{"formula": "amorphous oxide with a metal composition of In:Ga:Zn = 2:1:3", "case": "O atom (bonded to 2 In, 1 Ga and 1 Zn; 3.82 Å from the defect) at interstitial H (charge +1; as a hydroxyl; nearest metals Zn at 2.4 Å, In at 2.7 Å, In at 2.7 Å, Zn at 2.9 Å and Zn at 3.0 Å)", "xc": "LAK on r2SCAN geometries", "remark": "such values missed their lab check; a learned potential made the glass; the sign means little, as η is near 1", "C_Q (e²qQ/h) of ¹⁷O [MHz]": 1.94}
{"formula": "amorphous-phase GeSe", "case": "reaction Ge-Se + HCl → Ge-Cl + H-Se of one molecule with one Ge-Se bond, attack on Ge bonded to 2 Se and 2 Ge at one representative 2.4 Å bond, leaving Se bonded to 2 Ge, 96° bond angle at that Se", "xc": "r2SCAN+rVV10", "remark": "this method missed its lab check on reaction energies; a learned potential made the glass; the attacked bond doesn't fully break", "product-state energy with the free molecule plus empty glass as the zero of energy (negative = more stable) [eV]": 1.07}
{"formula": "solution-phase oxidation of the Si-Si linkage of SiH3-SiH3 (a molecular cluster representing silicon) by H2O2 in water", "case": "+2 explicit H₂O, c(etchant) = 1 mol/L, stepwise oxidation, alternative to the most favorable path found", "xc": "ωB97M-V/C-PCM//B3LYP-D4", "remark": "this method missed its lab check; a structure keeps a stray imaginary mode", "activation free energy at 25 °C (largest rise from the reactants or any earlier minimum) [kJ/mol]": 129.3}
{"formula": "amorphous In-Ga-Zn oxide (In:Ga:Zn = 2:1:2)", "case": "O atom (bonded to 1 Ga and 2 Zn; 3.20 Å from the defect) at interstitial H (charge -1; as a hydroxyl; nearest metals Zn at 2.3 Å, Zn at 2.4 Å, In at 2.4 Å, Zn at 2.5 Å and Ga at 3.3 Å)", "xc": "HSE06 on r2SCAN geometries", "remark": "such values missed their lab check; a learned potential made the glass; it may ionize in a larger cell; metals trap two of the electrons, and in HSE06 such forms are almost never as stable as charge +1", "C_Q (e²qQ/h) of ¹⁷O [MHz]": 5.03}